Calculations on Cr2Ga2SeS5 (space group Cm) (antiferromagnetic order between adjacent (001) planes) with hybrid DFT (HSE06) (remark: doubtful: it includes the strain energy of another functional's geometry) yield a total energy with respect to the ferromagnetically initialized calculation of 9.38 meV per Cr atom.
With DFT (PBEsol), we obtain for Ca2ZnO3 (space group P-3m1) a cell length a of 3.281 Å, a c lattice constant of 7.824 Å, a volumetric mass density of 4.405 g/cm³ and a mean nearest-neighbour distance of 2.278 Å.
Calculations on Y3PdZn2 (space group P4/mmm) with MS-PBEl yield a density of states N(E) averaged over approximately EF ± 0.2 eV of 0.657 states/eV per atom.
With hybrid DFT (HSE06), we obtain for In6BAs7 (space group R3m) a calculated energy gap of 0.00 eV.